## BaLa2IrO6(O2) in P2/m
r2SCAN shifted to the HSE06 gap results
n (λ = 589 nm, E nearly ⊥ ab): 2.96
b-axis refractive index at 589 nm: 3.54
index of refraction at 589 nm along a principal axis tilted 6° from a: 3.69

## Ba3SiS5 in I4/mcm
r2SCAN+rVV10 shifted to the HSE06 gap results
n_o(589 nm): 2.29
RI at 589 nm (along c): 2.30

## CuCoV4O12 in P1
r2SCAN+U shifted to the HSE06 gap results
index of refraction at 589 nm along a principal axis tilted 9° from a: 2.09
refractive index for 589 nm light polarised at an angle of 20° to the b-axis: 2.27
n(589 nm) at 25° from c: 2.28

## BaSn3O4 in P-62c
r2SCAN shifted to the HSE06 gap results
n_o(589 nm): 2.46
RI at 589 nm (along c): 2.54

## Pr(SO4)(OH) in P21/c
r2SCAN shifted to the HSE06 gap results
n(589 nm) at 20° from c: 1.73
b-axis refractive index at 589 nm: 1.75
index of refraction at 589 nm along a principal axis tilted 41° from a: 1.75

## paracostibite cobalt sulfoantimonide
r2SCAN shifted to the HSE06 gap results
refractive index along the a axis at 589 nm: 5.60
b-axis refractive index at 589 nm: 5.28
RI at 589 nm (along c): 5.91

## SmTbO2Se in P3m1
r2SCAN shifted to the HSE06 gap results
n_o(589 nm): 2.32
RI at 589 nm (along c): 2.35

## Bi6VO8(PO4)2 in C2
r2SCAN+U shifted to the HSE06 gap results
n(589 nm) at 6° from c: 2.15
b-axis refractive index at 589 nm: 2.17
refractive index at 589 nm nearly normal to the bc plane: 2.25

## CsIn4Br5 in I4/mmm
r2SCAN+rVV10 shifted to the HSE06 gap results
n_o(589 nm): 2.49
RI at 589 nm (along c): 2.43

## Tb2NpN4 in Pbam
r2SCAN shifted to the HSE06 gap results
refractive index along the a axis at 589 nm: 2.85
b-axis refractive index at 589 nm: 2.90
RI at 589 nm (along c): 2.87

## Mn3Ti3Sb2O16 in P1
r2SCAN+U shifted to the HSE06 gap results
n(589 nm) at 13° from c: 2.18
refractive index for 589 nm light polarised at an angle of 40° to the b-axis: 2.36
index of refraction at 589 nm along a principal axis tilted 17° from a: 2.40

## CdRhF5 in C2/c
r2SCAN shifted to the HSE06 gap results
b-axis refractive index at 589 nm: 1.67
index of refraction at 589 nm along a principal axis tilted 13° from a: 1.70
n(589 nm) at 10° from c: 1.74

## Ba2Pd(AsO4)2 in C2/m
r2SCAN shifted to the HSE06 gap results
n(589 nm) at 4° from c: 1.72
b-axis refractive index at 589 nm: 1.78
refractive index at 589 nm nearly normal to the bc plane: 1.81

## Tl2TiW3O12 in C2
r2SCAN shifted to the HSE06 gap results
b-axis refractive index at 589 nm: 2.25
n(589 nm) at 61° from c: 2.30
index of refraction at 589 nm along a principal axis tilted 27° from a: 2.39

## Cs2FeTe2 in Ibam
r2SCAN+rVV10 shifted to the HSE06 gap results
refractive index along the a axis at 589 nm: 2.14
b-axis refractive index at 589 nm: 2.16
RI at 589 nm (along c): 3.06

## Sr2NbN3 in Cmc21
r2SCAN shifted to the HSE06 gap results
refractive index along the a axis at 589 nm: 2.45
b-axis refractive index at 589 nm: 2.38
RI at 589 nm (along c): 2.35